DFT results

* CoNi2Au3Sn6 (C2/m, no. 12): r2SCAN average DOS within approximately ±0.4 eV of the Fermi level 0.455 states/eV per atom
* Ta7Mo (P4/mmm, no. 123), substitutional hafnium on the molybdenum site (HfMo), 1 in 4: r2SCAN average DOS within approximately ±0.4 eV of the Fermi level 1.169 states/eV per atom
* RuCo2Ni3Al6 (I4mm, no. 107), neutral cobalt-site vacancy (VCo) (14-fold site), 24-atom cell: HISS average DOS within approximately ±0.4 eV of the Fermi level 0.186 states/eV per atom, DOS spin polarization near EF -0.45 %, total spin moment per cell 4.097 μB, largest atomic spin magnetic moment 1.577 μB
* LaYSbO2 (I4mm): r2SCAN average DOS within approximately ±0.4 eV of the Fermi level 0.154 states/eV per atom